Simulation summary

* LiHS (#40): MS2 (remark: doubtful: it includes the strain energy of another functional's geometry) formation energy from the elements -0.9 eV per atom [expt.: LiHS (phase not stated): formation enthalpy = -254.4 kJ/mol, or -0.8789 eV/atom]